zinc-blende SiGe, interstitial Zn (Zn$_{\mathrm{i}}$), an ordered alloy, charge +1, spin 1/2, about Td symmetry, nucleus: Si with 4 Ge at 2.40 Å, 4.63 Å from the atom with the most spin, mean of 12 alike | r2SCAN on HSE06 geometries (remark: the isotropic part lacks core polarization) | isotropic ²⁹Si hyperfine coupling a: -5.58 MHz | axial ²⁹Si hyperfine coupling b (A∥ = a + 2b): -1.29 MHz
4H-SiC (#186), Nb incorporated on the Si sublattice (Nb$_{\mathrm{Si}}$), 4H polytype, charge -1, spin 1, on the quasi-cubic site of Si, about C3v symmetry, nucleus: Si with 4 C at 1.85 to 1.91 Å, 3.3 Å from the atom with the most spin, mean of 3 alike | PBEsol on HSE06 geometries (remark: the isotropic part lacks core polarization) | isotropic ²⁹Si hyperfine coupling a: -20.8 MHz | axial ²⁹Si hyperfine coupling b (A∥ = a + 2b): -0.64 MHz
diamond cubic Si (Fd-3m), Au on Si's site next to Sb on Si's site, charge +1, spin 1/2, about Cs symmetry, nucleus: Si with 4 Si at 2.34 to 2.36 Å, 3.75 Å from the atom with the most spin | DD-PBE0 on HSE06 geometries (remark: the ground state is unsure; the isotropic part lacks core polarization) | isotropic ²⁹Si hyperfine coupling a: -13.2 MHz | axial ²⁹Si hyperfine coupling b (A∥ = a + 2b): -3.97 MHz
alpha-quartz SiO$_2$ (#154), C incorporated on the O sublattice next to interstitial Li (C$_{\mathrm{O}}$–Li$_{\mathrm{i}}$), charge 0, spin 1/2, about C1 symmetry, nucleus: Si with 3 O at 1.61 to 1.63 Å and 1 C at 1.83 Å, 1.83 Å from the atom with the most spin | DFT-HSE06 (remark: the isotropic part lacks core polarization) | isotropic ²⁹Si hyperfine coupling a: 43.4 MHz | axial ²⁹Si hyperfine coupling b (A∥ = a + 2b): -1.51 MHz
β-Si$_3$N$_4$, P incorporated on the Si sublattice next to Ti incorporated on the Si sublattice (P$_{\mathrm{Si}}$–Ti$_{\mathrm{Si}}$), charge -2, spin 1/2, about C1 symmetry, nucleus: Si with 4 N at 1.67 to 1.75 Å, 3.1 Å from the atom with the most spin | PBEsol on HSE06 geometries (remark: the isotropic part lacks core polarization) | isotropic ²⁹Si hyperfine coupling a: -17.2 MHz | axial ²⁹Si hyperfine coupling b (A∥ = a + 2b): -1.16 MHz